Task: estimate the transition-state theory on r²SCAN+rVV10 (no better than guessing on published processes) result for the initial uptake of tricarbonyl(trimethylenemethane)ruthenium after the inhibitor (tert-butyl)(dimethylamino)dimethylsilane (100 Pa; a layer with a one-molecule gap in each cell wherever it stays) on clean TiN(100) vs. a-SiO2 with 4.1 OH/nm² (precursor at 10 Pa) (remark: this method missed its lab check on sticking probabilities; first steps on ideal surfaces, not a film's selectivity; one patch of a glass that a learned potential made; the limits are for a further step that takes 1 s or no time; the reference surface relaxed to a lower form; the slab has a lower form; this approach missed its lab check on selectivity; uptake on SiO2 is rough).
Answer: lower-bound estimate of the decadic logarithm of the uptake-rate ratio of TiN(100) to SiO2 at 150 °C 11.4, lower-bound estimate of the decadic logarithm of the uptake-rate ratio of TiN(100) to SiO2 at 250 °C 7.1, upper bound on log10(r_TiN(100)/r_SiO2) at 150 °C 13.8 and upper bound on log10(r_TiN(100)/r_SiO2) at 250 °C 15.0